Calculated properties

dissociation of adsorbed Rh(CH2CHCH2)2 into adsorbed Rh(CH2CHCH2)(CH2CHCH) and H on Rh(100) by harmonic transition-state theory on RPBE//rev-vdW-DF2 -> log10 of the rate constant of the forward reaction in s⁻¹ at 200 °C 9.3, log10 of the rate constant of the forward reaction in s⁻¹ at 300 °C 10.0, log10 of the rate constant of the forward reaction in s⁻¹ at 400 °C 10.5, 300 °C reverse rate constant per site at unit coverages, log10(k/s⁻¹) 7.9
gas-phase dissociative ionization e⁻ + Hf(NMe2)3(OAc) → Hf(NMe2)3⁺ + OAc + 2 e⁻ by B2GP-PLYP-D3(BJ)//ωB97X-D3(BJ) (remark: not checked against measurements) -> thermodynamic threshold (T = 0 K) 11.12 eV
one Se atom on free-standing graphene with a divacancy whose 4 rim atoms each carry one H by RPBE-D3(0) on r2SCAN+rVV10 geometries (remark: r2SCAN+rVV10 missed the one such barrier measured; the atom probably desorbs more easily than it passes; partly strain, at r2SCAN+rVV10's lattice constant) -> permeation barrier across the sheet relative to the landing site 2.16 eV
TiCl4(ads) → TiCl3(ads) + Cl(ads) on C54 TiSi2(111) (Si termination, N(CH3)2 precoverage 3.7 nm⁻²), 1.36 nm² surface supercell by harmonic transition-state theory on optB88-vdW//rev-vdW-DF2 (remark: the same calculation in rev-vdW-DF2 missed its lab check on clean surfaces' barriers; the surface itself rearranges; the layer rearranges into a higher form than its reference, and a lower one may exist; may be too fast, as any rise to the separated fragments isn't counted) -> log10 of the rate constant of the forward reaction in s⁻¹ at 200 °C -2.4, log10 of the rate constant of the forward reaction in s⁻¹ at 300 °C -0.1, log10 of the rate constant of the forward reaction in s⁻¹ at 400 °C 1.5, log10 γ (reaction probability per gas-phase collision with the surface, no blocking by the layer, 300 °C) -8.3
sapphire (aluminium oxide), S on the O site (S_{O}), q = +4, S relaxed into a vacancy–S_i-like complex, phonon–electron scattering omitted, n_def = 1 × 10^20 cm^-3 by PBEsol (partly with r2SCAN force constants) + T-matrix and Boltzmann transport (remark: the same calculation in r2SCAN missed its lab check on dopants that give free carriers; the defect's scattering is probably a little low) -> average rate of phonon scattering by defects at 2 THz from bond-stiffness changes alone 4.8 ns⁻¹, average rate of phonon scattering by defects at 3 THz from bond-stiffness changes alone 29 ns⁻¹, average rate of phonon scattering by defects at 4 THz from bond-stiffness changes alone 210 ns⁻¹, average rate of phonon scattering by defects at 6 THz from bond-stiffness changes alone 300 ns⁻¹, average rate of phonon scattering by defects at 8 THz from bond-stiffness changes alone 300 ns⁻¹, average rate of phonon scattering by defects at 12 THz from bond-stiffness changes alone 290 ns⁻¹
the reaction MoOCl3* + Al* → MoOCl2* + AlCl* on Mo(110) precovered with 14.3 Al per nm², 1.12 nm² cell by optB88-vdW//rev-vdW-DF2 (remark: the same calculation in rev-vdW-DF2 missed its lab check on clean surfaces' barriers; it may split as it lands) -> energy barrier measured from the isolated adsorbed reactants 0.64 eV
Pt2Al3 (space group P-3m1, trigonal), free-standing (01-12) slab, 1.48 nm thick,, 21-layer slab by RPBE on rescaled r2SCAN geometries (remark: this method missed its lab check on elements' work functions) -> Φ 4.55 eV
In-Ga-Zn oxide (amorphous, 1:3:2 metal atomic ratio), Ga atom (bonded to 5 O; 2.88 Å from the defect) at interstitial H (charge +1; as a hydroxyl; nearest metals Zn at 2.3 Å, Ga at 2.3 Å, Zn at 2.8 Å, Ga at 2.9 Å and Ga at 3.0 Å) by r2SCAN meta-GGA (remark: not checked against measurements; a learned potential made the glass; includes a lasting rearrangement of the glass; without the cell's charged background, about 0.2 eV higher per unit of positive charge; with the core hole its sign may differ) -> initial-state Ga 1s core-level binding energy shift relative to the Ga average in the defect-free film -0.34 eV, Ga 1s binding energy shift in the initial-state approximation, relative to the same atom without the defect 0.15 eV
interstitial O near the a-HfO2/a-In2O3 interface, 0.0 Å into the amorphous HfO2 from interface 1, bonded to 1 Hf + 2 O at charge +2, bonded to 2 Hf + 1 In at charge -2, Fermi level at the VBM of amorphous In2O3, against O2 molecules by HISS (remark: one site in one model; not checked against measurements) -> formation energy, charge state +1 -0.85 eV, formation energy, charge state 0 0.59 eV, formation energy, charge state -2 5.32 eV
hexagonal ruthenium metal (space group P6_3/mmc), Ti-F complex (substitutional Ti and off-center substitutional F on two Ru sites), 96-site supercell, 1.95 Å apart, on lattice sites 2.71 Å apart, sharing 4 host neighbours, F beside 4 Ru by r2SCAN meta-GGA -> shortest F-Ru interatomic distance 2.39 angstrom, off-centre shift of fluorine relative to its lattice site 0.82 angstrom
carbon substituting for oxygen together with added hydrogen near the amorphous HfO2/amorphous In3GaZn2O8 interface, at a depth of 0.5 Å in amorphous In3GaZn2O8 from interface 1 by r2SCAN meta-GGA (remark: one site in one model; includes a wider rearrangement of the stack; not checked against measurements) -> energy required to remove the H atom to a free neutral atom at fixed defect charge +2 1.68 eV, energy required to remove the H atom to a free neutral atom at fixed defect charge +1 2.98 eV, energy required to remove the H atom to a free neutral atom at fixed defect charge 0 3.53 eV
cobalt (space group Fm-3m, cubic), He_{i} migration, ferromagnetic state by r2SCAN on rescaled RPBE geometries (remark: not checked against measurements; this functional tends to overestimate metals' moments) -> classical energy barrier to three-dimensional migration (no ZPE) 0.03 eV, energy barrier to diffusion in 3D with zero-point vibrational energy from RPBE -0.01 eV
oxygen vacancy (V_O) in amorphous indium gallium zinc oxide with In:Ga:Zn = 2:1:1, 171-atom supercell, sample 4 by DD-PBE0 + transition-state theory with r2SCAN prefactors (remark: a learned potential made the glass; not checked against measurements; corrected for the glass's own relaxation) -> log D0 (base 10, D0 in cm²/s) from the Arrhenius relation D = D0 exp(-Ea/kT), q = +2, 100 to 400 °C -2.2
an O vacancy with added N near the interface of amorphous La2O3 on amorphous SiO2, 0.5 Å into the amorphous La2O3 from interface 1 by r2SCAN meta-GGA (remark: one site in one model; a nearby site is lower; a lower state of another sort isn't counted; a lower structure may be missing; includes a wider rearrangement of the stack; not checked against measurements) -> energy required to remove the N atom to a free neutral atom at fixed defect charge +2 5.48 eV, energy released on binding a free N atom, with the Fermi level at the valence-band maximum of amorphous La2O3 5.48 eV
bixbyite In2O3 (space group Ia-3), Ga on In's site next to a vacancy of In, on the In site with 6 O neighbours at a mean 2.19 Å and the In site with 6 O neighbours at a mean 2.19 Å, net spin 1 μB at charge 0 and 0 μB at charge -1 by DD-r2SCAN -> (-/0) defect level above the top of the valence band 2.67 eV, (-/0) defect level below the bottom of the conduction band 0.85 eV
H-terminated diamond(111), with one H on each top C atom, ordered monolayer of the alkyne C12H5F17 (C-H* + R-C≡CH → C-CH=CHR*, R = 1H,1H,2H,2H-perfluorodecyl) by BEEF-vdW on rev-vdW-DF2 geometries (remark: not checked against measurements; a small difference, which magnifies errors) -> grafting energy per additional molecule between grafting densities of 2.61 and 3.04 nm⁻² (negative = favourable) -2.3 eV, grafting energy per additional molecule between grafting densities of 3.04 and 3.65 nm⁻² (negative = favourable) -1.5 eV